Calculated properties

HSE06 gives phosphorus-site sulfur (SP) (7-fold site) in Sc2Ru12P7 (P-6) (1/14 substitution) a density of states within about 0.4 eV of the Fermi level of 0.273 states/eV per atom. HSE06 predicts that MnFeAs (P-62m) has a density of states within about 0.4 eV of the Fermi level of 0.367 states/eV per atom, a spin polarisation near the Fermi level of -11.94 % and a largest spin moment on one atom of 3.704 μB. In experiments on MnFeAs (Cu2Sb type, P4/nmm), the ordered moment is 3.6 μB (for Mn, M(II) site, mainly Mn). SOGGA11 predicts that ruthenium-site silver (AgRu) in RuRh4Al5 (P4/mmm) (1/4 substitution) has a density of states within about 0.4 eV of the Fermi level of 0.265 states/eV per atom. AM05 gives Ta4AlRh11 (I4/mmm) a density of states within about 0.4 eV of the Fermi level of 0.526 states/eV per atom. HSE06 gives ZrRh2 (Pnma) a density of states within about 0.4 eV of the Fermi level of 0.517 states/eV per atom. r2SCAN+D3(BJ) gives niobium-site bismuth (BiNb) in 1T-NbTe2 (25% Bi substitution) a density of states within about 0.4 eV of the Fermi level of 0.541 states/eV per atom. HSE06 predicts that SrIr2O6 (P-31m) has a density of states within about 0.4 eV of the Fermi level of 0.151 states/eV per atom, a spin polarisation near the Fermi level of -98.82 % and a largest spin moment on one atom of 1.102 μB. SCAN predicts that antimony-site tin (SnSb) in Hf5GaSb3 (P63/mcm) (1/12 substitution) has a density of states within about 0.4 eV of the Fermi level of 0.385 states/eV per atom. HSE06 gives TiWCo3Al3 (P-4m2) a density of states within about 0.4 eV of the Fermi level of 0.258 states/eV per atom, a spin polarisation near the Fermi level of -17.77 % and a largest spin moment on one atom of 2.142 μB. PBEsol predicts that a neutral vacant carbon site (VC) (next to 4 Mo, 1 Ta and 1 W) in TaW2Mo3C3 (Cm) (27 atoms per supercell) has a density of states within about 0.4 eV of the Fermi level of 0.464 states/eV per atom. r2SCAN predicts that a neutral vacant silver site (VAg) (next to 7 Ag, 1 Sr and 6 Zn) in SrAg7Zn5 (C2) (26 atoms per supercell) has a density of states within about 0.4 eV of the Fermi level of 0.346 states/eV per atom. rVV10 predicts that Sb substituting for Nb (site 2 of 2) in TaNb2MoS8 (P1) (1 in 4) has a density of states within about 0.4 eV of the Fermi level of 0.522 states/eV per atom. r2SCAN predicts that a neutral vacant yttrium site (VY) in Y2MnPt3Ga4 (P-4m2) (30 atoms per supercell) has a density of states within about 0.4 eV of the Fermi level of 0.523 states/eV per atom, a spin polarisation near the Fermi level of -6.50 %, a net spin moment of the cell of 9.598 μB and a largest spin moment on one atom of 3.631 μB. HSEsol predicts that a neutral scandium antisite on the copper site (ScCu) in ScTiCu4Al2 (P4/mmm) (32 atoms per supercell) has a density of states within about 0.4 eV of the Fermi level of 0.319 states/eV per atom. TM gives Mn3Co4Pt (P-4m2) (remark: doubtful) a density of states within about 0.4 eV of the Fermi level of 1.057 states/eV per atom, a spin polarisation near the Fermi level of 11.65 % and a largest spin moment on one atom of 3.466 μB. HSE12 gives germanium-site beryllium (BeGe) (10-fold site) in Nb5Ge3 (Fmmm) (1/12 substitution) a density of states within about 0.4 eV of the Fermi level of 0.256 states/eV per atom. PBEsol predicts that gallium-site silicon (SiGa) in LaRh2GaGe (I4mm) (1/5 substitution) has a density of states within about 0.4 eV of the Fermi level of 0.497 states/eV per atom. HSE06 gives niobium-site tantalum (TaNb) in NbRh (P4/mmm) (1/16 substitution) a density of states within about 0.4 eV of the Fermi level of 0.683 states/eV per atom. HSE06 gives a neutral zirconium interstitial (Zr_i) in Zr8C4O (P-4m2) (26 atoms per supercell) a density of states within about 0.4 eV of the Fermi level of 0.422 states/eV per atom. PBEsol predicts that Ti4WRh3 (P4/mmm) has a density of states within about 0.4 eV of the Fermi level of 0.925 states/eV per atom. PBEsol predicts that a neutral vacant oxygen site (VO) (site 3 of 3) in SrPdPO5 (C2/c) (32 atoms per supercell) has a density of states within about 0.4 eV of the Fermi level of 0.301 states/eV per atom. r2SCAN+SOC predicts that Hf5Mo5Ge6 (P321) has a density of states within about 0.4 eV of the Fermi level of 0.609 states/eV per atom. optB88-vdW gives Ca2MnPd9 (P4/mmm) a density of states within about 0.4 eV of the Fermi level of 0.786 states/eV per atom, a spin polarisation near the Fermi level of -2.25 % and a largest spin moment on one atom of 3.853 μB. PBEsol+D3(BJ) predicts that Cu2STe (P4mm) has a density of states within about 0.4 eV of the Fermi level of 0.600 states/eV per atom. HSE06 predicts that a neutral tantalum antisite on the niobium site (Ta_Nb) (site 2 of 2) in VTaNbC3 (P3m1) (48 atoms per supercell) (remark: doubtful: the cell may not be fully relaxed) has a density of states within about 0.4 eV of the Fermi level of 0.323 states/eV per atom. optB88-vdW predicts that a neutral zinc antisite on the magnesium site (ZnMg) (12-fold site) in SrMg8Zn4 (C2/m) (26 atoms per supercell) (remark: doubtful) has a density of states within about 0.4 eV of the Fermi level of 0.354 states/eV per atom. BEEF-vdW gives gallium-site cadmium (CdGa) in ZrNbGa (I4/mmm) (1/10 substitution) a density of states within about 0.4 eV of the Fermi level of 0.819 states/eV per atom. PBEsol predicts that Hf substituting for V in VPt4 (C2/m) (1 in 6) has a density of states within about 0.4 eV of the Fermi level of 1.125 states/eV per atom. HSE03 gives Rh2PtAl (I-4m2) a density of states within about 0.4 eV of the Fermi level of 0.816 states/eV per atom. WC gives V6MoFe (P4/mmm) a density of states within about 0.4 eV of the Fermi level of 1.069 states/eV per atom. PBEsol predicts that Sn substituting for In (site 1 of 2) in FeRh4ZnIn2 (P4/mmm) (12.5% Sn) has a density of states within about 0.4 eV of the Fermi level of 0.544 states/eV per atom, a spin polarisation near the Fermi level of -52.63 %, a net spin moment of the cell of 17.32 μB and a largest spin moment on one atom of 3.288 μB. PBEsol predicts that a neutral Mg-on-Au antisite (site 3 of 5) in MgMnAu14 (P4/mmm) (32-atom cell) has a density of states within about 0.4 eV of the Fermi level of 0.339 states/eV per atom, a spin polarisation near the Fermi level of -15.83 %, a net spin moment of the cell of 8.889 μB and a largest spin moment on one atom of 4.176 μB.